{"compound": "aqueous half-reaction [VO(OH)3] + H2O + e⁻ ⇌ [VO(OH)3(H2O)]⁻", "method": "r2SCAN-D4/SMD//B3LYP-D4 with no outer waters and a literature proton hydration energy", "remark": "the same calculation in ωB97M-V/SMD missed its lab check; the method's mean absolute error on like measurements is 0.26 V", "standard half-cell reduction potential versus SHE [V]": -0.53}
{"compound": "gaseous SiHF", "system": "name: fluorosilylene", "method": "PBE0-D3(BJ)//ωB97X-D3(BJ)", "remark": "this method's mean absolute error is over its lab check's limit", "AEA [eV]": 0.88}
{"compound": "a-Si3N4 with 4.3 NH2/nm² and 4.3 NH/nm²", "system": "etch step (*N)2(*NH)SiF + HF(g) + H2O(g) → (*N)(*NH)SiF2 + *NH + H2O(g) (HF breaking the Si-N back bond (to *N), with H2O as the proton's relay), at the Si that starts bonded to F at 1.61, N at 1.70, N at 1.78 and N at 1.82 Å, whose 1.78 Å bond breaks, 1.16 nm² cell", "method": "r2SCAN+rVV10", "remark": "its edge-sharing tetrahedra may be unusually reactive; one patch of a glass that a learned potential made; one site of one small amorphous model; the surface is metastable, as it has a lower form", "Si–F distance of the newly created bond at the product geometry [Å]": 1.66, "N–H distance of the newly created bond at the product geometry [Å]": 1.02}
{"compound": "gas-phase reaction Cr(CO)5(thf) → Cr(CO)5 + THF", "system": "thf: tetrahydrofuran", "method": "PBE0-D3(BJ)", "remark": "this method missed its lab check", "enthalpy of bond dissociation at 298 K [kJ mol⁻¹]": 96.3, "reaction entropy at 298 K and 1 bar [J/(mol K)]": 164}
{"compound": "Ru(CH3C(O)CC(CH3)O) adsorbed on Ru/Si-terminated CsCl-type RuSi(110)", "method": "rev-vdW-DF2", "Ru–O bond length in the adsorbate [Å]": 2.06, "longest carbon-oxygen bond length in the adsorbate [Å]": 1.33}
{"compound": "gaseous GaMe(OMe)2", "system": "name: dimethoxo(methyl)gallium", "method": "ωB97M-V//ωB97X-D3(BJ)", "remark": "not checked against measurements", "vertical ionization energy [eV]": 9.79, "AIE (cation rearranges) [eV]": 8.53, "AEA [eV]": 0.28, "anion vertical detachment energy [eV]": 1.43}
{"compound": "monoclinic (P21/c) Hf0.5Zr0.5O2 with La on 6.25% of the cation sites and compensating vacancies on 1.56% of the O sites", "system": "clamped to the polar phase's (001) plane at -1% biaxial strain, in its own lowest orientation, one quasi-random Hf15Zr15La2O63 cell", "method": "DFT (PBEsol)", "remark": "not checked against measurements", "theoretical E_gap (counting any defect levels) [eV]": 3.53}
{"compound": "the aqueous equilibrium [Au(H2O)4]³⁺ + C2H4NO2⁻ ⇌ [Au(C2H5NO2)(OH)(H2O)2]²⁺ + H2O", "system": "ligand, in any protonation state: glycinate", "method": "r2SCAN-D4/SMD//B3LYP-D4 with no outer waters", "remark": "the same calculation in ωB97M-V/SMD missed its lab check; the method's mean absolute error on like measurements is 8.8 log units", "log K for binding at 25 °C": 44.4}